Calculated properties

Task: estimate the PBEsol result for the (11-20) face of CCdSSi (P3m1) (t_film = 10.0 Å).
Answer: γ_surf 0.42 J/m2

Task: estimate the r²SCAN+D3(BJ) result for the (110) surface of Sr2HfSiO6 (Fm-3m) (8.2 Å film) (remark: doubtful: it includes the strain energy of another functional's geometry).
Answer: γ_surf 2.84 J/m2

Task: estimate the PBEsol result for the (001) face of CoPt (Pmma) (t_film = 9.1 Å).
Answer: γ_surf 2.12 J/m2

Task: estimate the MACE-MPA-0 (machine-learned potential) result for the (001) face of B31 NiSi (t_film = 11.0 Å).
Answer: γ_surf 1.89 J/m2

Q: What does PBE give for the (010) face of Si4TaW (Cmmm) (t_film = 11.9 Å)?
A: The γ_surf is 2.22 J/m2.

Q: What does PET-OMat-S (machine-learned potential) give for the (001) face of C3TaZr2 (I4/mmm) (t_film = 6.9 Å)?
A: The γ_surf is 1.43 J/m2.

Q: What does PBE give for the (11-20) surface of AlBAs2 (R3m) (7.4 Å film)?
A: The γ_surf is 0.53 J/m2.

Task: estimate the MS2 result for the (100) face of NbP2 (C2/m) (t_film = 15.4 Å) (remark: doubtful: it includes the strain energy of another functional's geometry).
Answer: γ_surf 2.40 J/m2